Simulation summary

When Ca2LaGaN (P4/mmm) is calculated with PET-MAD-S 1.6 (machine-learned potential), the shear modulus (Hill average) is 36.88 GPa, the Young's modulus (Hill average) is 91.95 GPa, the elastic constant C11 is 99.44 GPa, the elastic constant C12 is 36.28 GPa, the elastic constant C13 is 37.50 GPa and the elastic constant C33 is 126.5 GPa.
We ran MACE-MPA-0 (machine-learned potential) on Al4 Si1 Sr2 Zn3 (P-4m2) and found that its volume is 20.8 Å³ per atom.
We ran PET-OMat-S (machine-learned potential) on Cu1 In1 Sn1 (Ima2) and found that its volume is 20.8 Å³ per atom.
We ran PET-MAD-S 1.6 (machine-learned potential) on calcium aluminum silicon nitride (CaAlSiN$_{3}$) (P2$_{1}$) and found that its shear modulus (Hill average) is 102.1 GPa, its Young's modulus (Hill average) is 255.6 GPa, its Poisson's ratio (Hill average) is 0.252, its longitudinal speed of sound in a polycrystal is 9.746 km/s, its transverse speed of sound in a polycrystal is 5.612 km/s and its elastic Debye temperature is 817.0 K.
When Cl1 Cs4 I4 Tl1 (I4) is calculated with PET-OMAD-S (machine-learned potential) (remark: without LO-TO splitting), the top optical phonon is 111 cm⁻¹.
When NbSnSSe3 (P3m1) is calculated with rVV10 (remark: doubtful: it relaxed to a cell whose proportions differ from the given one's by over 8%), the volume is 24.2 Å³ per atom.
When LiVOsGe (F-43m) is calculated with HSE06 hybrid DFT, the mean electron mass is 0.54 electron masses.
When Cu2 Li1 Sb2 (I4/mmm) is calculated with DFT (PBEsol), the lowest optical phonon at the zone centre (negative if imaginary) is -98.89 cm⁻¹.